When monoclinic Ag2Al2Se3Te in Pm is calculated with r2SCAN+rVV10 (remark: doubtful: it includes the strain energy of another functional's geometry), the enthalpy of mixing ΔH_mix from the Pmn21 end members AgAlTe2 and AgAlSe2 is 12.95 meV atom⁻¹.